Calculated properties

r²SCAN+rVV10 gives an MFM capacitor of tetragonal (P4mm) BaTiO3 (001) with its Ir-terminated IrAl(001) top and bottom electrodes shorted (16 cation planes thick, ending in TiO2 below and BaO above, CsCl-type IrAl strained to fit the film, abrupt single-domain model, polarized toward the top interface, at the interface that the polarization points away from) (remark: not checked against measurements; the electrode is strained by up to 6.2%) an areal number density of film O to electrode Ir contacts of 12.7 per nm², a d_min(O_film–Ir_electrode) of 2.07 Å, a mean contact distance between the film's oxygen and the electrode's iridium atoms of 2.07 Å, an areal number density of film Ti to electrode Ir contacts of 25.4 per nm², a d_min(Ti_film–Ir_electrode) of 2.92 Å and a mean contact distance between the film's titanium and the electrode's iridium atoms of 2.92 Å. r²SCAN+rVV10 predicts that a shorted capacitor of tetragonal (P4mm) KNbO3 (001) between Ir(001) electrodes (17 cation planes thick, ending in NbO2, fcc Ir strained to fit the film, abrupt single-domain model, at the interface that the polarization points toward) (remark: not checked against measurements) has an areal number density of film O to electrode Ir contacts of 12.7 per nm², a d_min(O_film–Ir_electrode) of 2.10 Å, a mean contact distance between the film's oxygen and the electrode's iridium atoms of 2.10 Å, an areal number density of film Nb to electrode Ir contacts of 25.4 per nm², a d_min(Nb_film–Ir_electrode) of 2.80 Å and a mean contact distance between the film's niobium and the electrode's iridium atoms of 2.80 Å. r²SCAN+rVV10 predicts that an orthorhombic (Pca2_1) Hf0.5Zr0.5O2(001) ferroelectric capacitor with Ir(111) electrodes at zero bias (8 cation planes thick, ordered alloy, fcc Ir strained to fit the film, abrupt single-domain model, polarization counted from cubic fluorite, at the interface that the polarization points away from) (remark: not checked against measurements; the electrode is strained by up to 6.7%) has an areal number density of film O to electrode Ir contacts of 10.1 per nm², a d_min(O_film–Ir_electrode) of 1.97 Å, a mean contact distance between the film's oxygen and the electrode's iridium atoms of 2.05 Å, an areal number density of film Zr to electrode Ir contacts of 13.9 per nm², a d_min(Zr_film–Ir_electrode) of 2.90 Å and a mean contact distance between the film's zirconium and the electrode's iridium atoms of 3.46 Å. r²SCAN+rVV10 gives a shorted BaTiO3-based FeCAP (P4mm phase, (001) orientation) with Ir(001) electrodes (16 cation planes thick, ending in TiO2 below and BaO above, fcc Ir strained to fit the film, abrupt single-domain model, polarized away from the top interface, at the interface that the polarization points away from) (remark: not checked against measurements) an areal number density of film O to electrode Ir contacts of 6.4 per nm², a d_min(O_film–Ir_electrode) of 2.11 Å, a mean contact distance between the film's oxygen and the electrode's iridium atoms of 2.11 Å, an areal number density of film Ba to electrode Ir contacts of 31.8 per nm², a d_min(Ba_film–Ir_electrode) of 2.82 Å and a mean contact distance between the film's barium and the electrode's iridium atoms of 3.58 Å. r²SCAN+rVV10 gives (001)-oriented polar orthorhombic Hf0.5Zr0.5O2 (space group Pca2_1) between short-circuited oxygen-terminated IrO2(100) electrodes (8 cation planes thick, ordered alloy, rutile IrO2 strained to fit the film, abrupt single-domain model, polarization counted from cubic fluorite, at the interface that the polarization points toward) (remark: not checked against measurements; the film became distorted at an interface; the film reconstructed here) an areal number density of film O to electrode Ir contacts of 7.6 per nm², a d_min(O_film–Ir_electrode) of 1.90 Å, a mean contact distance between the film's oxygen and the electrode's iridium atoms of 2.01 Å, an areal number density of film Hf to electrode O contacts of 5.0 per nm², a d_min(Hf_film–O_electrode) of 2.04 Å and a mean contact distance between the film's hafnium and the electrode's oxygen atoms of 2.13 Å. r²SCAN+rVV10 predicts that tetragonal-phase (P4mm) KNbO3(001) with IrO2-terminated SrIrO3(001) top and bottom contacts shorted together (17 cation planes thick, ending in KO, cubic perovskite SrIrO3 strained to fit the film, abrupt single-domain model, at the interface that the polarization points away from) (remark: not checked against measurements) has an areal number density of film O to electrode Ir contacts of 6.3 per nm², a d_min(O_film–Ir_electrode) of 1.92 Å, a mean contact distance between the film's oxygen and the electrode's iridium atoms of 1.92 Å, an areal number density of film K to electrode O contacts of 25.4 per nm², a d_min(K_film–O_electrode) of 2.92 Å and a mean contact distance between the film's potassium and the electrode's oxygen atoms of 2.92 Å.